First-principles data

1. polar orthorhombic (Pca21) HfO2 with Ba on 6.25% of the cation sites and compensating vacancies on 3.12% of the O sites, (111) film at 0% biaxial strain, one quasi-random Hf30Ba2O62 cell: r2SCAN+rVV10 mean Born dynamical charge of Ba 2.86 e, mean Born dynamical charge of Hf 5.16 e, mean Born dynamical charge of O -2.59 e